crystal & symmetry & system & method & ¹⁷O A$_{iso}$ [MHz] & ¹⁷O anisotropic hfi parameter (A∥ − a)/2 [MHz] & ¹⁷O quadrupolar coupling constant C$_{Q}$ [MHz] & net spin within the atom's Voronoi cell [electrons] \\
\hline
quartz (SiO$_{2}$) & P3$_{2}$21 & Mg$_{\mathrm{Si}}$–B$_{\mathrm{Si}}$ center, charge -2, spin 1/2, about C1 symmetry, nucleus: O with 1 B at 1.46 Å and 1 Si at 1.59 Å, 2.31 Å from the atom with the most spin & PBEsol on HSE06 geometries & -0.54 & -14.3 & -5.33 & 0.085 \\